ωB97M-V//ωB97X-D3(BJ) predicts that the gas-phase dissociative electron attachment e⁻ + iPr → CMe2 + H⁻ (parent molecule: isopropyl radical) (remark: not checked against measurements; a ground state's spin is unsure) has a thermochemical threshold energy at 0 K of 3.54 eV.